First-principles data

crystal	space group	functional	remark	magnetic moment [μB/atom]
ordered K0.5Na0.5BS2	P-1	r²SCAN+rVV10	-	0.00
K2PdTe2	Immm	optB86b-vdW	-	0.00
BInY3	Pm-3m	r2SCAN meta-GGA	-	0.00
Co2Fe2O11Sr4	Fmmm	r²SCAN+U	-	0.00
KVMoO6	P-1	r²SCAN+rVV10	-	0.00
Cl6LiMgRh	P2/m	r2SCAN meta-GGA	-	0.00
AlScSi	I4_1md	r2SCAN meta-GGA	-	0.00
diantimony trioxide	Iba2	r²SCAN+D4	-	0.00
Ga2Lu6Ni	Immm	r2SCAN meta-GGA	-	0.00
double perovskite F6KRb2Sc	Fm-3m	r2SCAN meta-GGA	-	0.00
AuTe2U	P3m1	DFT (PBE)	-	0.74
As2Ba2Cd	Cmc2_1	r²SCANh	-	0.00
tetragonal spinel zinc manganese oxide	-	HSE06 hybrid DFT	-	0.00
Nb9Ti4	I4/m	r2SCAN meta-GGA	the magnetic order is undecided	0.12
Cl11H3N2Si3	R3	r²SCAN+D4	-	0.00
Co2O6RbTe	P312	r²SCAN+rVV10	-	0.00
distrontium titanate	P2_1/m	r2SCAN meta-GGA	-	0.00
RbKLaTaO5	P4/nmm	r2SCAN meta-GGA	-	0.00
Ruddlesden–Popper K2La2O10Ti3	-	r2SCAN meta-GGA	-	0.00
KLiTe	P4/nmm	r2SCAN meta-GGA	-	0.00
IrNb2Os4Ta	Amm2	r2SCAN meta-GGA	-	0.00
F6HfMn	Fm-3m	r2SCAN meta-GGA	-	0.00
Br2Ca2Pd	P-3m1	optB86b-vdW	-	0.00
B3KSi	R-3m	r²SCAN+rVV10	-	0.00